1. Au1 In1 La3 Mg2 Pt2 in Amm2: r²SCAN imaginary part of the dielectric constant due to interband transitions at 0.5 eV 78, imaginary part of the dielectric constant due to interband transitions at 0.75 eV 42, imaginary part of the dielectric constant due to interband transitions at 1 eV 34, imaginary part of the dielectric constant due to interband transitions at 1.25 eV 25, imaginary part of the dielectric constant due to interband transitions at 1.5 eV 25, imaginary part of the dielectric constant due to interband transitions at 2 eV 19